Calculated properties

triclinic Al2 In1 N4 Sc1 (P1, #1), P1 ordering, 67% unlike pairs; MS2 (remark: doubtful: it includes the strain energy of another functional's geometry); formation energy per atom -1.14 eV/atom
orthorhombic Co1 F8 Mg3 (Cmmm, #65); PBEsol; formation energy per atom -3.08 eV/atom
SnReSe4 (P2/m); r²SCAN (remark: doubtful: it includes the strain energy of another functional's geometry); formation energy per atom -0.23 eV/atom
monoclinic Cr3 P2 Ru3 (Pm, #6); r²SCAN (remark: doubtful: it includes the strain energy of another functional's geometry); formation energy per atom 0.08 eV/atom
SrCr2Ge2O8 (P-3); PBE+U; formation energy per atom -2.25 eV/atom
triclinic Ge3 N16 Si9 (P1, #1); optB86b-vdW (remark: doubtful: it includes the strain energy of another functional's geometry); formation energy per atom -0.95 eV/atom
Mg6SnZnSe8 (C2/m); MACE-MPA-0 (machine-learned potential); formation energy per atom -1.01 eV/atom
Zn3Se2Te (P-3m1); PBE+D3(BJ); formation energy per atom -0.36 eV/atom
monoclinic Nb1 Se5 Ta1 (Pm, #6); PBEsol (remark: doubtful: it includes the strain energy of another functional's geometry); formation energy per atom -0.37 eV/atom
hexagonal Hf1 Mo2 N3 (P-6m2, #187); r²SCAN (remark: doubtful: it includes the strain energy of another functional's geometry); formation energy per atom -0.82 eV/atom
monoclinic Hf1 I8 Ti1 (P2, #3); LDA (remark: doubtful: it includes the strain energy of another functional's geometry); formation energy per atom -1.22 eV/atom
orthorhombic Nb1 O5 W1 (Pmc2_1, #26); PBEsol; formation energy per atom -2.31 eV/atom
HfTi2CN2 (P-3m1); r²SCAN; formation energy per atom -1.70 eV/atom
rhombohedral Nb3 Re1 S8 (R3m, #160); MACE-MPA-0 (machine-learned potential) (remark: doubtful: it includes the strain energy of another functional's geometry); formation energy per atom -0.89 eV/atom
tetragonal barium hafnium sulfide (BaHfS3) (P4mm, #99); PET-OMAD-S+D3(BJ) (machine-learned potential); formation energy per atom -2.00 eV/atom
trigonal Cd2 S1 Se1 Te2 Zn2 (P3m1, #156); PBEsol; formation energy per atom -0.51 eV/atom